First-principles data

With PBE+D3, we obtain for Li2PbGeS4 in I-4 a harmonic average of the effective mass of holes over crystal directions of 0.975 m_0.